Calculated properties

Q: What does r2SCAN+rVV10 give for CaCl2 (space group P42/mnm)?
A: The gap slope with pressure is 2.6 meV/GPa, the theoretical gap slope with log volume is -0.10 eV, the theoretical least direct gap slope with log volume is -0.10 eV and the hydrostatic bulk modulus is 37.4 GPa.